ScHf2Ir9 (P4/mmm), neutral Ir vacancy (site 1 of 4), 24-atom cell; DFT (LDA); DOS near E_F (about ±0.4 eV): 0.863 states/eV per atom
Ta2RuCoSi2 (R-3m); PET-OMat-S (machine-learned potential); C44: 100.1 GPa; Poisson's ratio ν_H in the Hill approximation: 0.337
K2PdS2 (Immm), gallium substituting for palladium, 1 in 7; r2SCAN+rVV10; theoretical max. energy gap near E_F: 1.275 eV; theoretical HOMO-LUMO gap: 0.000 eV
Ca4HfNb3N8 (R-3m); DFT (PBEsol); formation enthalpy: -1.42 eV/atom
Mg2LaSnGe, (100) film, about 9 Å thick, with Al for the outermost Mg; DFT (PBEsol); DOS near E_F (about ±0.2 eV): 0.565 states/eV per atom
Zr3C2O(010) (C2/m), 9.8 Å film; DFT (PBEsol); DOS near E_F (about ±0.2 eV): 0.413 states/eV per atom
CaCdC4N4S4 (C2); TASK (remark: doubtful); harmonic average of the effective mass of holes over crystal directions: 5.381 mₑ
LaNiGe(11-20) (P6_3/mmc), 8.2 Å film; r2SCAN+rVV10; DOS near E_F (about ±0.2 eV): 1.096 states/eV per atom
Sc3Cu2Zn (P-3m1), neutral Cu vacancy (site 3 of 3), 36-atom cell, from the pure elements; DFT (PBEsol); defect formation energy: 1.34 eV
ordered Sc0.625Al0.375N (R-3m); DFT (PBEsol); isotropic shear modulus μ (Hill approximation): 157.8 GPa; Hill Young's modulus E_H: 384.4 GPa; C11: 456.7 GPa; C12: 125.7 GPa
ordered Hf0.25Zr0.25Ti0.5O2 (I-4); DFT (PBEsol); formation enthalpy: -3.38 eV/atom
AuSn3Sb(001) (P2_1/c), 17.8 Å film; DFT (r2SCAN); theoretical band gap E_g: 0.00 eV
YCu2Sb2S2O4 (I4/mmm), neutral vacant antimony site, 44-atom cell; HSE06+D3(BJ); DOS near E_F (about ±0.4 eV): 0.244 states/eV per atom
Hf2NiAs (P21/m); DFT (PBEsol); DOS near E_F (about ±0.4 eV): 0.664 states/eV per atom
Fe2Pd8Ag, (100) film, about 13 Å thick (on the ordered crystal's own axes), with Ni for the outermost Fe; DFT (r2SCAN); vacuum work function: 4.72 eV
Sr2SnI6 (C2/m), sheet, 1 layer; rVV10; harmonic average of the effective mass of holes over crystal directions: 1.202 mₑ
Cs2Sb (Pnma), neutral vacant cesium site (11-fold site), 48-atom cell; hybrid DFT (HSE06); theoretical max. energy gap near E_F: 0.559 eV; net spin magnetization integrated over the cell: 1 μB
TaW3S7Se (Cm); SG4; DOS near E_F (about ±0.4 eV): 0.269 states/eV per atom
Mg5ZnO6 (P-4m2), (110) surface, 4.0 Å film; hybrid DFT (HSE06); theoretical minimum vertical band gap: 2.892 eV
In2AlTe4 (I-42m), Bi substituting for In, 1 in 8; DFT (LDA); substitutional energy: 0.83 eV
Ca4AlSn3 (I4/mcm); r2SCAN+SOC; DOS near E_F (about ±0.4 eV): 0.228 states/eV per atom
Y5Fe2 (C2/c), (100) surface, 7.7 Å film; vdW-DF2; DOS near E_F (about ±0.2 eV): 1.178 states/eV per atom
TiCoAl2(11-20) (R-3m), 6.9 Å film; r2SCAN+rVV10; theoretical band gap E_g: 0.00 eV
Nb4NiInC2(11-20) (P-6m2), 7.8 Å film; SG4; DOS near E_F (about ±0.2 eV): 0.565 states/eV per atom